Calculations on orthorhombic Rb2SiSb2 [#72] ((010)-plane biaxial strain: +1%) with r2SCAN+D3(BJ)-ATM yield an E_strain of 1.181 meV/atom and an average in-plane normal stress (+ tensile, − compressive) of 0.480 GPa. Calculations on D019 AlTi3 ((10-10)-plane biaxial strain: -1.2%) with SevenNet-0 (machine-learned potential) yield an E_strain of 1.290 meV/atom and an average in-plane normal stress (+ tensile, − compressive) of -1.050 GPa. With MACE-MPA-0 (machine-learned potential), we obtain for NbCo2 [P63/mmc] (-1% uniaxial strain along [0001]) an E_strain of 0.667 meV/atom and a uniaxial stress (tension positive) of -1.677 GPa. Calculations on ZrSnS2Se2 [Cm] (-3% biaxial strain in the (010) plane) with DFT (PBEsol) yield an E_strain of 10.80 meV/atom and an average in-plane normal stress (+ tensile, − compressive) of -2.272 GPa. With SevenNet-l3i5 (machine-learned potential), we obtain for YWO4 [Cmmm] (+3% biaxial strain in the (010) plane) an E_strain of 32.86 meV/atom and an average in-plane normal stress (+ tensile, − compressive) of 12.19 GPa. Calculations on rhombohedral H6SeSBr2 [#160] ((0001)-plane biaxial strain: +1%) with rev-vdW-DF2 yield an E_strain of 0.278 meV/atom and an average in-plane normal stress (+ tensile, − compressive) of 0.308 GPa. Calculations on orthorhombic Ni14CoMn [#38] (uniaxial strain ∥ [010]: -2.4%) with MEAM (force field) yield an E_strain of 5.431 meV/atom and a uniaxial stress (tension positive) of -6.875 GPa. Calculations on Ba2UP2O10 [C2/m] (+2.25% biaxial strain in the (100) plane) with PET-MAD-S 1.6 (machine-learned potential) yield an E_strain of 4.056 meV/atom and an average in-plane normal stress (+ tensile, − compressive) of 1.756 GPa. With PET-MAD-S 1.6 (machine-learned potential), we obtain for rhombohedral PtRaCl6 [#166] ((0001)-plane biaxial strain: +1.5%) an E_strain of 1.052 meV/atom and an average in-plane normal stress (+ tensile, − compressive) of 0.397 GPa. With PET-OMAD-S (machine-learned potential), we obtain for trigonal NiPt2Zr3Ge3 [#156] ((11-20)-plane biaxial strain: +1%) an E_strain of 2.670 meV/atom and an average in-plane normal stress (+ tensile, − compressive) of 2.310 GPa. Calculations on rhombohedral In4HgSb4Se [#160] (ε = +1.6% along [11-20], all other strain components zero) with r2SCAN meta-GGA yield an E_strain of 1.920 meV/atom and a uniaxial stress (tension positive) of 1.146 GPa. With DFT (PBEsol), we obtain for Ag6Ge2O7 [P21] (+2% uniaxial strain along [001]) an E_strain of 0.314 meV/atom and a uniaxial stress (tension positive) of 0.317 GPa.